DFT results

1. Al2Cu (Immm), Sn replacing Al (Sn_Al), site fraction 1/18: DFT (PBEsol) substitution energy 0.85 eV
2. Mg2SnSiN4 (I-4), Ga replacing Si (Ga_Si), biaxial ε_∥ = +3% on (001), doping level 1/4: DFT (PBEsol) calculated widest gap near the Fermi level 1.927 eV, calculated gap between filled and empty levels 0.000 eV
3. Zr3Ru3VSi2 (P-62m), (10-10) facet, 5.7 Å thick film: DFT (PBE) density of states within about 0.2 eV of the Fermi level 1.099 states/eV per atom
4. diamond cubic silicon, Sb on a lattice site (Sb_Si), site fraction 1/54: rev-vdW-DF2 (remark: doubtful: it includes the strain energy of another functional's geometry) substitution energy 1.08 eV